Simulation summary

[r2SCAN] RbKCdO2 [I4mm], +3% biaxial strain in the (001) plane, other dimensions held: electron effective mass = 0.68 m₀
[sX-LDA] Hg2MgTe4Zn [I-4], on the lattice of CdHg2ZnTe4: calculated bandgap = 1.1 eV
[HSEsol] CaMgO2 [Pmmn]: calculated minimum direct band gap = 5.807 eV, hole effective mass m_h* harmonically averaged over directions = 0.889 m₀
[OFR2] beta1-Ni3Si: mean atomic volume = 10 Å³/atom
[SevenNet-0 (machine-learned potential)] CrNi6W [Pmm2], +2% uniaxial strain along [010]: mean atomic volume = 12 Å³/atom
[PBEsol] PbMg2S3 [P3m1]: hole effective mass m_h* harmonically averaged over directions = 1.087 m₀
[PBEsol] BeTe7Zn6 [R3]: enthalpy of formation = -0.4 eV per atom
[r²SCAN+rVV10] CaRhS6Sr2 [P2_1/c]: enthalpy of formation = -1.5 eV per atom
[WC] Br3InK [R3], on the lattice of KInCl3: calculated bandgap = 0.5 eV
[PET-OMat-S (machine-learned potential)] TaMnPd6 [P-6m2] (remark: without LO-TO splitting): highest-frequency Γ mode without LO–TO splitting = 225 cm⁻¹
[B3LYP+SOC] AlGa6PSb6 [Imm2], -2% biaxial strain in the (001) plane: calculated minimum direct band gap = 1.040 eV
[OFR2] Ni3Ag2In [C2]: calculated bandgap = 0.0 eV
[r2SCAN] Al2Au2C3 [R3m], at 3 GPa: volumetric strain = -2.094 %
[MACE-MPA-0 (machine-learned potential)] BaLaMn2S5 [P4/mmm], -1.5% biaxial strain in the (001) plane: mean atomic volume = 23 Å³/atom
[TPSSh] F4V [P2_1/c], spins ferromagnetic: calculated bandgap = 2.3 eV
[PBEsol] CoIr3 [C2/m], spins parallel: largest local spin magnetic moment μ_spin = 1.116 Bohr magnetons, electronic density of states near the Fermi level (within about 0.4 eV) = 1.136 states/eV per atom, spin polarization near the Fermi level = -6.65 %
[PET-OMAD-S (machine-learned potential)] BaBrS [Immm] (remark: without LO-TO splitting): highest-frequency Γ mode without LO–TO splitting = 484 cm⁻¹
[HSE06] PtTi [C2/m]: calculated bandgap = 0.0 eV
[r2SCAN] AlCaCuS3 [Cmcm]: mass per unit volume = 3.542 g cm⁻³, mean NN distance = 2.382 Å, lattice parameter a = 3.632 Å, unit cell dimension b = 12.22 Å, c-axis length = 9.581 Å, mean bond length between the Al site and its 6 nearest neighbours = 2.496 Å
[PBEsol] NbVFe6 [P-6m2]: enthalpy of formation = 0.0 eV per atom
[SCAN] CsI5Zn2 [C2]: mean atomic volume = 42 Å³/atom
[PBEsol] NaCa3Ta4N8 [R-3m], +0.75% uniaxial strain along [11-20]: mean atomic volume = 12 Å³/atom
[LDA] LiCuHgSiS4 [I-4]: min. optical phonon freq. at Γ (imag. as negative) = 42.18 cm⁻¹
[DSH] O6PbTeTi [P-6c2]: calculated bandgap = 3.8 eV